DFT results

DFT (PBEsol) predicts that the band of the Si-O stretch of OH bonded to Si (mixed with the bend of OH bonded to Si; motion of the slab's own bonds; the 2nd highest in wavenumber of 3 such; one mode per cell) at the reacting site after the step O-HfBr3* + H → O-HfBr2* + HBr (earlier: HfBr4 binds at O-H and loses Br as HBr) on hydroxylated α-cristobalite SiO<sub>2</sub>(101) (single silanols, 4.9 OH/nm²) (lateral cell size 1.6 nm²) (remark: not checked against measurements; the product may have lower forms) has an out-of-plane IR intensity per cell of 7.3 km/mol.
r²SCAN on HSE06 geometries gives a Ba–vacancy defect pair (Ba<sub>Hf</sub>–V<sub>O</sub>) in baddeleyite-type HfO<sub>2</sub> (charge -1, spin 1/2, on the O site with 3 Hf at a mean 2.08 Å, about C1 symmetry, nucleus: O with 4 Hf at 2.07 to 2.25 Å, 5.52 Å from the atom with the most spin) (remark: the sign means little, as η is near 1) an electric quadrupole interaction constant eQV_zz/h of O-17 of 0.86 MHz.